Simulation summary

* BaCmCl5 (C2/c): r²SCAN+rVV10 total magnetization 7 μB per formula unit, magnetization 0.45 T
* CmCu2P2 (P-3m1): r2SCAN total magnetization 6.61 μB per formula unit, magnetization 0.90 T, spin polarisation at the Fermi level -2 %
* Cm3Si2S8Br (C2/c): r2SCAN total magnetization 7 μB per formula unit, magnetization 0.25 T
* Ca3CmTi4O12 (Pm): r²SCAN+U total magnetization 6 μB per formula unit, magnetization 0.31 T, spin polarisation at the Fermi level -99 %
* CaCm(PO4)2 (P-1): r2SCAN total magnetization 6 μB per formula unit, magnetization 0.49 T, spin polarisation at the Fermi level 100 %
* Bi2CmTiNbO9 (P21): r2SCAN total magnetization 0.00 μB per formula unit
* Cs2RbCmF6 (Fm-3m): r2SCAN total magnetization 7 μB per formula unit, magnetization 0.34 T
* MgAlCm3S7 (P63): r2SCAN total magnetization 0.00 μB per formula unit
* La3CmO4Cl4 (Pmm2): r2SCAN total magnetization 0.00 μB per formula unit